Simulation summary

## PdAuAl4(101) surface in P4/mmm, no. 123, film thickness 6.9 Å
optB88-vdW results
remark: doubtful: it includes the strain energy of another functional's geometry
specific surface energy: 1.3 J/m²

## Hf4AlP(100) surface in I422, no. 97, film thickness 16.3 Å
MACE-MPA-0 (machine-learned potential) results
specific surface energy: 2.0 J/m²

## Tl2ZnF4 in I4/mmm, (100) surface, 10.3 Å film
LDA results
specific surface energy: 0.4 J/m²

## Ba2HfS2Se2 in I4/mmm, (001) surface, 16.2 Å film
sX-LDA results
remark: doubtful: it includes the strain energy of another functional's geometry
specific surface energy: 0.4 J/m²

## MgNb2S4(001) surface in Pnnm, no. 58, film thickness 8.4 Å
LDA results
remark: doubtful: it includes the strain energy of another functional's geometry
specific surface energy: 1.8 J/m²

## FeIr2Ni8 in C2/m, (100) surface, 12.3 Å film
r2SCAN results
specific surface energy: 2.9 J/m²

## orthorhombic perovskite calcium zirconate(001) surface, film thickness 5.6 Å
HSE06 results
specific surface energy: 1.2 J/m²

## AgCuNiSn in Ama2, (010) surface, 4.5 Å film
SevenNet-l3i5 (machine-learned potential) results
specific surface energy: 0.7 J/m²